DFT results

Within DFT-HSE06, Ga2In3P4Sb (R3m) is found to have an E_form of -0.28 eV atom⁻¹.